Relaxed structures from a DFT study of Ga on P's site at the B core of the 30° Shockley partial in BP (F-43m)

They can include metastable forms and reference structures, such as a clean host or a free molecule. Learned potentials proposed many of the starting structures, and made any amorphous part.

The defect in the dipole's cell (B288GaP287), relaxed in r2SCAN:
576
Lattice="17.1489 -15.7539 0.7958 16.2748 15.7539 -0.6512 0 0 12.8304" pbc="T T T"
P 10.001 7.536 -0.252
B 11.873 8.189 -0.162
B 22.995 8.187 -0.191
P 11.885 10.168 -0.152
P 13.77 4.908 -0.104
P 19.337 4.907 -0.079
B 15.624 5.561 -0.083
B 21.175 5.568 -0.118
P 15.605 7.526 -0.098
P 21.156 7.523 -0.132
B 17.46 8.176 -0.092
P 17.464 10.14 -0.074
B 13.76 10.813 -0.087
B 19.315 10.789 -0.089
P 17.547 2.288 -0.01
B 13.818 2.944 -0.049
B 19.382 2.947 -0.032
P 13.801 12.785 -0.031
P 19.339 12.752 -0.039
B 15.68 13.434 0.002
P 10.334 -0.368 0.145
P 15.793 -0.333 0.087
B 12.127 0.314 0.074
B 17.624 0.324 0.07
B 10.366 -2.344 0.242
B 21.474 -2.287 0.216
P 23.401 -5.576 0.356
B 8.578 -5.027 0.38
B 25.255 -4.904 0.439
P 8.579 -3.116 0.373
P 25.259 -2.923 0.392
P 6.719 -5.631 0.47
B 27.119 -2.369 0.621
B 4.903 -2.349 0.571
P 4.956 -0.354 0.702
B 3.175 0.331 0.783
P 32.956 -0.333 0.921
Ga 27.361 -0.336 0.982
B 31.139 0.348 0.951
P 3.362 2.308 0.955
B 5.263 2.949 1.029
P 5.303 4.919 1.099
B 27.622 3.027 1.229
P 27.627 4.969 1.264
B 7.185 5.548 1.254
B 9.065 8.207 1.319
P 9.144 2.239 1.428
P 25.805 2.371 1.446
P 10.961 4.9 1.42
B 23.939 5.604 1.383
P 23.925 7.545 1.385
B 11.002 2.929 1.487
B 22.15 2.96 1.517
P 16.56 4.906 1.531
P 22.11 4.921 1.473
B 12.823 5.562 1.478
B 18.406 5.559 1.523
P 12.81 7.534 1.458
P 18.386 7.52 1.508
B 14.673 8.185 1.499
B 20.231 8.172 1.482
P 20.23 10.126 1.496
P 14.682 10.154 1.517
B 16.546 10.802 1.538
P 7.673 -0.542 1.597
P 14.764 2.287 1.581
P 20.323 2.293 1.572
B 16.608 2.943 1.58
P 16.583 12.768 1.593
B 18.443 13.424 1.59
B 16.824 -12.767 1.745
P 13.026 -0.343 1.712
P 18.579 -0.331 1.677
P 24.109 -0.301 1.704
B 9.383 0.291 1.714
B 14.857 0.323 1.682
B 20.413 0.329 1.651
P 14.967 -13.423 1.752
P 16.869 -10.803 1.805
B 18.729 -10.154 1.822
P 18.744 -8.187 1.847
B 15.037 -7.526 1.843
P 15.021 -5.568 1.833
B 16.866 -4.913 1.822
P 11.288 -2.979 1.848
P 16.824 -2.95 1.777
B 13.112 -2.306 1.788
B 18.667 -2.295 1.775
B 13.192 -10.133 1.854
P 13.192 -8.181 1.873
B 20.605 -7.539 1.887
P 20.598 -5.568 1.872
B 11.319 -4.938 1.887
B 22.458 -4.912 1.929
P 22.428 -2.939 1.867
B 24.284 -2.259 1.925
P 24.348 -8.216 2.027
B 9.498 -7.563 1.972
P 9.49 -5.621 1.976
B 7.648 -2.438 1.964
P 26.22 -5.556 2.087
B 5.798 -4.984 2.095
P 5.809 -3.039 2.125
B 28.1 -4.912 2.231
B 25.749 0.547 2.204
P 28.116 -2.919 2.276
B 6.027 0.294 2.276
B 30.019 -2.293 2.364
P 2.263 -0.343 2.368
B 0.446 0.335 2.409
P 30.167 -0.308 2.513
P 6.213 2.258 2.625
B 28.421 0.48 2.753
P 28.515 2.395 2.82
B 8.131 2.866 2.939
P 8.132 4.868 2.901
B 26.702 5.62 2.891
B 24.847 3.112 3.007
P 24.845 5.014 2.982
B 10.004 5.547 2.989
P 10.002 7.537 2.956
B 11.871 8.194 3.043
B 23.002 8.179 3.015
P 11.961 2.275 3.139
P 23.063 2.326 3.127
P 13.767 4.907 3.103
P 19.342 4.907 3.127
B 15.623 5.561 3.124
B 21.181 5.567 3.087
P 15.605 7.527 3.107
P 21.159 7.522 3.074
B 17.46 8.177 3.114
P 17.467 10.142 3.131
P 11.881 10.177 3.056
B 13.756 10.818 3.118
B 19.321 10.792 3.116
B 23.094 0.344 3.246
P 17.552 2.288 3.195
B 13.813 2.941 3.16
B 19.388 2.945 3.173
P 13.79 12.79 3.176
P 19.355 12.757 3.163
B 15.668 13.435 3.208
P 17.726 -13.436 3.336
P 15.809 -0.332 3.291
P 21.305 -0.323 3.291
B 12.068 0.313 3.303
B 17.642 0.325 3.273
B 19.599 -12.776 3.361
B 14.082 -12.735 3.388
P 14.108 -10.783 3.441
P 19.65 -10.81 3.427
B 15.955 -10.138 3.421
P 15.963 -8.179 3.443
B 17.814 -7.529 3.447
P 17.801 -5.566 3.436
B 14.09 -4.917 3.437
P 14.05 -2.957 3.394
P 19.611 -2.951 3.405
B 15.885 -2.296 3.369
B 21.457 -2.286 3.427
P 10.233 -0.374 3.374
B 21.524 -10.167 3.487
P 21.543 -8.192 3.507
B 12.267 -7.533 3.49
P 12.253 -5.58 3.48
B 19.653 -4.915 3.456
B 10.351 -2.33 3.454
P 10.427 -8.197 3.552
B 23.415 -7.541 3.598
P 23.418 -5.552 3.567
B 8.553 -4.962 3.592
P 8.54 -3.001 3.589
P 25.301 -2.87 3.607
P 6.717 -5.626 3.678
B 25.292 -4.871 3.651
B 4.936 -2.352 3.774
B 27.225 -2.238 3.9
P 5.077 -0.373 3.882
B 3.246 0.322 3.959
B 25.77 0.558 4
P 32.921 -0.332 4.132
P 27.459 -0.265 4.239
B 31.092 0.349 4.183
P 3.376 2.303 4.153
B 5.271 2.942 4.225
P 5.309 4.917 4.301
B 27.608 3.066 4.44
P 25.787 2.42 4.529
P 27.621 4.992 4.477
B 7.189 5.548 4.458
B 9.067 8.212 4.527
P 9.119 2.229 4.644
P 10.956 4.895 4.629
B 23.935 5.61 4.618
P 23.924 7.55 4.609
B 10.99 2.92 4.697
B 22.141 2.965 4.735
P 16.561 4.906 4.737
P 22.106 4.925 4.689
B 12.821 5.558 4.685
B 18.407 5.559 4.729
P 12.81 7.532 4.662
P 18.385 7.519 4.715
B 14.674 8.183 4.704
B 20.23 8.17 4.689
P 20.227 10.124 4.705
P 14.684 10.152 4.721
B 16.548 10.801 4.742
P 24.159 -0.269 4.809
P 14.767 2.287 4.785
P 20.316 2.294 4.789
B 16.61 2.943 4.785
P 16.587 12.768 4.793
B 18.448 13.423 4.788
P 13.044 -0.342 4.901
P 18.566 -0.331 4.902
B 14.867 0.323 4.876
B 20.39 0.33 4.883
P 14.958 -13.425 4.969
B 16.82 -12.768 4.956
P 16.866 -10.803 5.015
B 18.727 -10.152 5.031
P 15.02 -5.567 5.042
B 16.864 -4.912 5.031
P 11.292 -2.98 5.048
P 16.821 -2.95 4.987
B 13.116 -2.305 4.99
B 18.663 -2.294 4.986
B 9.276 0.279 4.983
B 13.19 -10.127 5.065
P 13.193 -8.176 5.083
P 18.744 -8.184 5.055
B 15.037 -7.524 5.053
B 20.608 -7.534 5.096
P 20.602 -5.562 5.079
B 11.321 -4.938 5.089
B 22.465 -4.899 5.136
P 22.439 -2.923 5.071
B 24.303 -2.227 5.12
P 24.352 -8.213 5.233
B 9.498 -7.562 5.17
P 9.492 -5.622 5.164
P 26.227 -5.548 5.301
B 5.793 -4.988 5.307
B 7.622 -2.432 5.261
B 28.106 -4.911 5.45
P 5.796 -3.047 5.35
P 28.137 -2.931 5.517
P 2.289 -0.344 5.546
B 5.914 0.312 5.546
B 30.035 -2.302 5.595
B 0.468 0.334 5.592
P 7.614 -0.539 5.662
P 30.155 -0.318 5.787
P 6.189 2.27 5.846
B 28.319 0.368 5.901
P 28.47 2.347 6.006
P 8.127 4.872 6.111
B 26.701 5.622 6.105
B 8.121 2.875 6.15
B 24.897 2.982 6.211
P 24.869 4.948 6.195
B 10.003 5.547 6.197
P 10.004 7.536 6.162
B 11.875 8.188 6.25
B 22.994 8.188 6.224
P 11.971 2.276 6.343
P 23.082 2.317 6.333
P 13.771 4.907 6.309
P 19.336 4.908 6.336
B 15.625 5.561 6.331
B 21.174 5.57 6.297
P 15.606 7.526 6.314
P 21.155 7.524 6.283
B 17.46 8.176 6.321
P 17.464 10.14 6.339
P 11.891 10.166 6.264
B 13.766 10.808 6.326
B 19.315 10.789 6.324
B 23.214 0.359 6.429
P 17.546 2.288 6.405
B 13.819 2.943 6.365
B 19.381 2.948 6.383
P 13.813 12.775 6.386
P 19.339 12.752 6.373
B 15.687 13.431 6.415
P 17.735 -13.437 6.538
P 15.793 -0.333 6.503
P 21.371 -0.319 6.484
B 12.128 0.313 6.489
B 17.622 0.324 6.486
B 14.053 -12.76 6.6
B 19.607 -12.779 6.562
P 19.653 -10.812 6.631
B 15.948 -10.147 6.629
P 17.802 -5.566 6.643
B 14.086 -4.916 6.646
P 14.045 -2.956 6.603
P 19.616 -2.946 6.61
B 15.879 -2.296 6.578
B 21.468 -2.282 6.632
P 10.335 -0.368 6.56
P 14.095 -10.798 6.65
B 21.527 -10.17 6.692
P 15.96 -8.183 6.651
P 21.545 -8.193 6.713
B 12.263 -7.532 6.699
B 17.813 -7.531 6.655
P 12.248 -5.579 6.689
B 19.656 -4.912 6.663
B 10.366 -2.344 6.657
P 10.42 -8.189 6.764
B 23.415 -7.541 6.804
P 23.417 -5.551 6.774
B 8.577 -5.027 6.795
P 8.579 -3.115 6.789
P 25.291 -2.863 6.822
P 6.718 -5.63 6.885
B 25.288 -4.867 6.86
B 4.903 -2.35 6.983
B 27.208 -2.252 7.131
P 4.957 -0.355 7.111
B 3.177 0.331 7.19
P 32.971 -0.336 7.329
B 31.16 0.338 7.37
P 3.364 2.309 7.368
B 5.264 2.95 7.443
P 27.369 -0.284 7.51
P 5.304 4.92 7.514
B 27.603 3.029 7.658
P 27.621 4.971 7.683
B 7.187 5.549 7.668
B 9.068 8.208 7.732
P 9.144 2.239 7.843
P 25.773 2.397 7.847
P 10.962 4.899 7.835
B 23.934 5.613 7.805
P 23.923 7.551 7.805
B 11.002 2.927 7.902
B 22.144 2.967 7.936
P 16.56 4.906 7.947
P 22.106 4.926 7.892
B 12.825 5.558 7.891
B 18.406 5.56 7.939
P 12.813 7.528 7.87
P 18.385 7.52 7.924
B 14.676 8.18 7.913
B 20.231 8.172 7.898
P 14.687 10.148 7.932
P 20.229 10.127 7.911
P 7.673 -0.543 8.01
P 14.764 2.287 7.997
P 20.319 2.296 7.99
B 16.608 2.943 7.996
B 16.549 10.799 7.953
P 16.589 12.764 8.008
B 18.447 13.423 8.003
P 13.027 -0.342 8.128
P 18.576 -0.33 8.095
P 24.079 -0.277 8.101
B 9.383 0.29 8.129
B 14.857 0.324 8.098
B 20.405 0.331 8.071
P 14.972 -13.432 8.167
B 16.827 -12.769 8.159
P 16.869 -10.805 8.22
B 18.729 -10.154 8.237
P 15.02 -5.568 8.248
B 16.864 -4.913 8.238
P 16.822 -2.95 8.192
B 13.112 -2.305 8.204
B 18.665 -2.294 8.191
B 13.187 -10.135 8.274
P 13.191 -8.182 8.29
P 18.745 -8.187 8.262
B 15.035 -7.527 8.259
B 20.607 -7.537 8.302
P 20.6 -5.565 8.286
B 11.319 -4.936 8.303
B 22.46 -4.904 8.344
P 11.288 -2.978 8.264
P 22.429 -2.931 8.281
B 24.282 -2.236 8.34
P 24.352 -8.214 8.441
B 9.496 -7.558 8.391
P 9.489 -5.618 8.394
B 7.647 -2.438 8.379
B 25.769 0.533 8.413
P 26.231 -5.554 8.504
B 5.797 -4.983 8.511
P 5.808 -3.039 8.54
B 28.115 -4.926 8.652
P 28.155 -2.952 8.716
B 6.025 0.294 8.689
B 30.057 -2.314 8.793
P 2.276 -0.344 8.777
B 0.467 0.331 8.817
P 30.256 -0.334 8.956
B 28.477 0.334 9.034
P 6.213 2.257 9.039
P 28.521 2.329 9.198
P 8.131 4.866 9.316
B 26.702 5.618 9.308
B 8.13 2.865 9.353
B 24.847 3.111 9.415
P 24.844 5.013 9.402
B 10.004 5.544 9.403
P 10.003 7.533 9.37
B 23.001 8.181 9.434
P 23.064 2.33 9.544
P 13.768 4.906 9.518
P 19.341 4.908 9.544
B 15.623 5.56 9.54
B 21.18 5.568 9.506
P 15.606 7.526 9.524
P 21.158 7.523 9.492
B 11.876 8.18 9.456
B 17.461 8.177 9.531
P 17.467 10.141 9.548
P 11.891 10.153 9.47
B 13.763 10.804 9.537
B 19.321 10.792 9.533
P 11.961 2.275 9.555
P 17.552 2.289 9.612
B 13.813 2.941 9.576
B 19.388 2.946 9.591
P 13.805 12.772 9.6
P 19.355 12.757 9.58
B 15.682 13.429 9.627
P 17.732 -13.437 9.749
P 15.81 -0.332 9.708
P 21.311 -0.32 9.709
B 12.068 0.314 9.719
B 17.643 0.325 9.691
B 23.101 0.35 9.654
B 14.079 -12.761 9.8
B 19.602 -12.776 9.775
P 19.651 -10.811 9.841
B 15.952 -10.146 9.835
P 14.05 -2.957 9.81
P 19.611 -2.95 9.818
B 15.885 -2.296 9.785
B 21.456 -2.284 9.841
P 10.233 -0.374 9.789
P 14.104 -10.799 9.854
B 21.524 -10.168 9.901
P 15.961 -8.184 9.858
P 21.544 -8.193 9.921
B 12.266 -7.533 9.905
B 17.813 -7.531 9.861
P 12.253 -5.581 9.895
P 17.8 -5.568 9.85
B 14.09 -4.917 9.852
B 19.652 -4.915 9.87
B 10.351 -2.33 9.869
P 10.428 -8.199 9.969
B 23.414 -7.543 10.011
P 23.418 -5.555 9.979
B 8.552 -4.96 10.009
P 8.539 -3 10.005
P 25.305 -2.878 10.017
P 6.716 -5.624 10.095
B 25.292 -4.877 10.061
B 4.937 -2.352 10.191
B 27.238 -2.269 10.309
P 5.077 -0.374 10.298
B 25.822 0.521 10.303
B 3.247 0.321 10.376
P 32.967 -0.338 10.546
P 27.516 -0.301 10.59
B 31.167 0.333 10.586
P 3.376 2.302 10.568
B 5.27 2.94 10.64
P 5.307 4.914 10.716
B 27.627 3.026 10.834
P 25.808 2.379 10.91
P 27.63 4.966 10.88
B 7.188 5.544 10.873
B 9.064 8.204 10.94
P 10.956 4.894 11.045
B 23.939 5.603 11.036
P 23.926 7.545 11.027
P 9.118 2.229 11.06
B 10.989 2.92 11.112
P 22.108 4.922 11.107
B 12.821 5.557 11.102
B 18.406 5.559 11.146
P 12.81 7.529 11.08
P 18.385 7.519 11.131
B 14.674 8.181 11.123
B 20.23 8.17 11.106
P 14.686 10.149 11.141
P 20.226 10.124 11.122
P 24.2 -0.284 11.197
P 14.767 2.287 11.201
P 20.321 2.294 11.206
B 16.609 2.943 11.202
B 22.147 2.963 11.153
P 16.561 4.906 11.154
B 16.549 10.8 11.161
P 16.59 12.766 11.214
B 18.45 13.423 11.208
P 13.043 -0.341 11.316
P 18.573 -0.331 11.32
B 14.867 0.324 11.292
B 20.401 0.329 11.301
P 14.974 -13.434 11.378
B 16.826 -12.768 11.369
P 16.868 -10.804 11.428
B 18.728 -10.152 11.445
B 16.865 -4.913 11.446
P 16.822 -2.951 11.402
B 13.115 -2.305 11.406
B 18.665 -2.295 11.402
B 9.275 0.279 11.399
B 13.192 -10.134 11.476
P 13.193 -8.182 11.496
P 18.744 -8.186 11.469
B 15.037 -7.527 11.467
B 20.606 -7.537 11.51
P 15.02 -5.568 11.457
P 20.6 -5.565 11.492
B 11.321 -4.938 11.504
B 22.461 -4.907 11.548
P 11.292 -2.98 11.463
P 22.437 -2.93 11.48
B 24.301 -2.248 11.526
P 24.349 -8.219 11.648
B 9.499 -7.564 11.585
P 9.492 -5.623 11.58
P 26.222 -5.561 11.712
B 5.792 -4.987 11.724
B 7.622 -2.431 11.677
B 28.109 -4.938 11.848
P 5.796 -3.046 11.767
P 28.13 -2.971 11.918
B 30.031 -2.307 12.002
P 2.293 -0.344 11.971
B 0.475 0.332 12.016
B 5.912 0.312 11.964
P 7.613 -0.538 12.079
P 30.206 -0.318 12.154
B 28.438 0.374 12.196
P 6.188 2.27 12.262
P 28.5 2.328 12.407
P 8.126 4.871 12.527
B 26.709 5.607 12.51
B 8.12 2.875 12.566
B 24.921 2.94 12.618
P 24.883 4.923 12.606
B 10.002 5.547 12.613
P 23.097 2.305 12.747
B 23.26 0.351 12.841
P 11.97 2.277 12.758
P 21.396 -0.324 12.901
P 17.735 -13.437 12.954
B 14.065 -12.755 13.006
B 19.606 -12.78 12.978
P 19.651 -10.815 13.046
B 15.951 -10.144 13.043
P 14.045 -2.957 13.018
P 19.619 -2.947 13.025
B 15.88 -2.296 12.993
P 14.102 -10.797 13.061
B 21.523 -10.176 13.107
P 15.962 -8.182 13.066
P 21.539 -8.202 13.128
B 12.264 -7.536 13.112
B 17.815 -7.53 13.069
P 12.248 -5.581 13.103
P 17.803 -5.566 13.058
B 14.086 -4.918 13.06
B 19.657 -4.913 13.078
P 10.423 -8.199 13.174
B 23.404 -7.556 13.219
